compound & case & method & remark & structural relaxation energy of the q = -1 state from the atomic positions of the q = -2 state [eV] & electron–phonon coupling strength (Huang–Rhys factor) in charge state -1, from the geometry of charge state -2 & 1D effective phonon energy ħΩ, charge -1, -1/-2 CCD [meV] & structural relaxation energy of the q = -2 state from the atomic positions of the q = -1 state [eV] & electron–phonon coupling strength (Huang–Rhys factor) in charge state -2, from the geometry of charge state -1 & 1D effective phonon energy ħΩ, charge -2, -1/-2 CCD [meV] \\
\hline
AlAs (aluminium arsenide) & Al vacancy (V$_{\mathrm{Al}}$), net spin 2 μB at charge -1 and 1 μB at charge -2 & hybrid DFT (HSE06) & the spin is unsure; such values missed their lab check & 0.27 & 18 & 14 & 0.30 & 19 & 15 \\